Simulation summary

Calculations on Ru(acac)2(CO)2* -> Ru(CH3C(O)CHC(CH2)O)(acac)(CO)2* + H* on Ru(10-15), O precoverage 5.9 per nm² (1.69 nm² cell, acac: acetylacetonate) with harmonic transition-state theory on r2SCAN+rVV10//rev-vdW-DF2 (remark: the same calculation in rev-vdW-DF2 missed its lab check on clean surfaces' barriers; the layer rearranges into a higher form than its reference, and a lower one may exist; the search may have missed a lower arrangement of the layer; may be too fast, as any rise to the separated fragments isn't counted) yield a log₁₀ of the forward rate constant kf (s⁻¹) at 200 °C of 2.7, a log₁₀ of the forward rate constant kf (s⁻¹) at 300 °C of 4.5, a log₁₀ of the forward rate constant kf (s⁻¹) at 400 °C of 5.8 and a log10 of the unblocked reaction probability per gas-surface encounter at 300 °C (no blocking by the layer) of 0.0.